First-principles data

compound  case  theory  remark  result
β-Si₃N₄(0001) with surface densities of 6.0 nm⁻² for NH₂ and 6.0 nm⁻² for NH  band of the antisymmetric N-H stretch of weakly hydrogen-bonded NH2 bonded to Si (4 modes per cell) at the reacting site before the step N-H* + HfCl4 → N-HfCl3* + HCl, 1.5 nm² cell  rev-vdW-DF2  not checked against measurements  infrared band strength per cell for out-of-plane polarisation 15 km/mol
amorphous SiO₂ with 4.1 OH/nm²  band of the umbrella of CH3 bonded to C (one mode per cell) at the reacting site after the step (O)2Hf(NEtMe)2* + H2O → (O)2Hf(NEtMe)(OH)* + HNEtMe (earlier: Hf(NEtMe)4 binds at O-H and loses NEtMe as HNEtMe, then the grafted group loses NEtMe as HNEtMe to another O-H), 1.5 nm² cell  PBEsol  not checked against measurements; one small patch, and a learned potential made the glass; the product may have lower forms; rough, from few k-points  I_IR per cell (in-plane, x + y) 12 km/mol
H-terminated Si(001)-(2×1)  band of the scissor of SiH2 bonded to two Si (one mode per cell) at the reacting site before the step H* + H* → H2(g) (with both atoms from the first of two neighbouring top atoms that aren't dimerised (SiH-H and GeH-H); each site atom also has an outer H), 2.4 nm² cell  r²SCAN+rVV10  not checked against measurements  infrared band strength per cell for out-of-plane polarisation 16 km/mol